Task: estimate the BLYP result for MgHg3RhNi (space group C2/m, #12) (under 12 GPa pressure).
Answer: volume 19.5 A^3/atom

Task: estimate the HSE06 result for RbIrTe2 (space group P-3m1, #164).
Answer: volume 29.4 A^3/atom

Q: What does HISS give for FeSi-type RuSi (space group P213) (+1.5% uniaxial strain along [001])?
A: The volume is 12.7 A^3/atom.

Q: What does HSE06 give for CaMnCr4Se8 (space group F-43m, #216)?
A: The volume is 23.1 A^3/atom.